Calculated properties

Mo4Ir2PtAg [Pmm2] was studied in SCAN (remark: doubtful: it includes the strain energy of another functional's geometry), where its formation energy per atom equals -0.2 eV atom⁻¹.
tetragonal Ba₂ZnF₆ [I4/mmm, no. 139] was studied in r2SCAN, where its formation energy per atom equals -3.7 eV atom⁻¹.
monoclinic Sc₃TiN₄ [P2/c, no. 13] was studied in MACE-MPA-0 (machine-learned potential), where its VRH shear modulus G equals 168.1 GPa, its Hill-averaged Young's modulus equals 401.9 GPa, its Voigt-Reuss-Hill Poisson ratio ν_VRH equals 0.196, its vL (polycrystal) equals 9.882 km s⁻¹, its isotropic aggregate VS equals 6.080 km s⁻¹ and its ΘD (elastic) equals 900.9 K.
tetragonal CrBO₄ [I4̄, no. 82] was studied in PET-OMat-S (machine-learned potential), where its bulk modulus B0 equals 33 GPa.